fcc Cu Σ9 (221)[1-10] symmetrical tilt grain boundary with Se impurity, X_Cu substitutional at the GB, distance to GB plane 2.2 Å, one X atom per 0.77 nm² | r2SCAN (remark: this method missed its lab check) | segregation energy from a substitutional site in bulk Cu (negative if bound): -0.37 eV